Calculated properties

We ran r²SCAN+D3(BJ) on Mo3SnS8 (space group P-6m2) and found that its average volume per atom is 18.9 Å3/atom.

When orthorhombic BAl2P2As (space group #44) is calculated with PET-MAD-S 1.6 (machine-learned potential), the average volume per atom is 18.2 Å3/atom.

When tetragonal SnAl2 (space group #139) (same cell size and shape as GaAl2) is calculated with LDA, the electronic DOS in a window of about ±0.2 eV centered on the Fermi energy is 0.419 states/eV per atom.

We ran PBE on hexagonal SnGe2 (space group #187) and found that its a is 4.271 Å, its length of lattice vector c is 21.17 Å, its D_calc is 5.242 g/cm^3 and its avg. NN distance rNN is 2.568 Å.

When monoclinic Pb2MnB2O6 (space group #14) is calculated with PBE+U, the average volume per atom is 13.9 Å3/atom.

When tetragonal Er12Fe2In3 (space group #139) is calculated with PBE, the enthalpy of formation is -0.23 eV atom⁻¹.

When cubic Sr2FeBiO6 (space group #225) is calculated with PET-OMat-S (machine-learned potential) (remark: not the ground state), the average volume per atom is 13.9 Å3/atom.

We ran LDA on orthorhombic Zn8S7Se (space group #42) and found that its average volume per atom is 18.0 Å3/atom.